Compound	Symmetry	Method	Result
MnCoAs	F-43m	PET-OMat-S (machine-learned potential)	Poisson's ratio (Hill) 0.331; longitudinal sound speed in the polycrystalline material 5.266 km s⁻¹; shear sound speed (polycrystalline) 2.647 km s⁻¹; Debye temperature from elastic constants 366.8 K
CsCl-type LiAg	-	r2SCAN	Poisson's ratio (Hill) 0.364
ThBi3	Pm-3m	PET-OMat-S (machine-learned potential)	Poisson's ratio (Hill) 0.383; longitudinal sound speed in the polycrystalline material 2.614 km s⁻¹; shear sound speed (polycrystalline) 1.140 km s⁻¹; Debye temperature from elastic constants 122.2 K